vdW-DF-cx run on Sc2MnPt9 in P4/mmm, neutral O interstitial, 24-atom cell, from the pure elements (remark: doubtful: it includes the strain energy of another functional's geometry) finished: formation enthalpy = 0.8 eV
DFT (LDA) run on Pb2SnS2Se in Pm, No. 6, neutral interstitial O (O_{i}), 24-atom simulation cell, with respect to the elemental phases (remark: doubtful: it includes the strain energy of another functional's geometry) finished: formation enthalpy = -1.2 eV
PET-OMat-S (machine-learned potential) run on W2VReS8 in Imm2, neutral H interstitial, 24-atom cell, from the pure elements (remark: doubtful: it includes the strain energy of another functional's geometry) finished: formation enthalpy = 0.9 eV
DFT (LDA) run on La4InCl5 in P-1, No. 2, neutral La vacancy (V_{La}) (next to 4 Cl and 2 In), 30-atom simulation cell, with respect to the elemental phases (remark: doubtful: it includes the strain energy of another functional's geometry) finished: formation enthalpy = 1.6 eV
r2SCAN+rVV10 run on Sr2SnO4 in Pbam, neutral Sr vacancy, 28-atom cell, from the pure elements (remark: doubtful: it includes the strain energy of another functional's geometry) finished: formation enthalpy = 9.4 eV
DFT-r2SCAN run on BaCa3Pd in Pm-3m, neutral Ca vacancy, 35-atom cell, from the pure elements finished: formation enthalpy = 1.4 eV
OFR2 run on L13 Pt3Cu, neutral Cu-on-Pt antisite (Cu_{Pt}) (next to 2 Cu and 10 Pt), 32-atom supercell, Pt-rich conditions (remark: doubtful: it includes the strain energy of another functional's geometry) finished: formation enthalpy = 0.6 eV
SevenNet-l3i5 (machine-learned potential) run on Y3Pd3Ag2 in P63/mcm, No. 193, neutral Y-on-Pd antisite (Y_{Pd}), 32-atom simulation cell, with respect to the elemental phases finished: formation enthalpy = 2.6 eV